Within r²SCAN, tetragonal Ni7GaSb2As2 (space group I4/mmm, No. 139) is found to have an unscreened Drude plasma energy of 4.26 eV, a lowest principal unscreened plasma frequency of 1.87 eV, a position of the lowest plasmon resonance of 17.70 eV, a plasmonic quality factor −ε1/ε2 at 633 nm of 0.43, an αs (opaque sample) of 33 % and a visible transmittance T_vis at a film thickness of 10 nm of 22 %.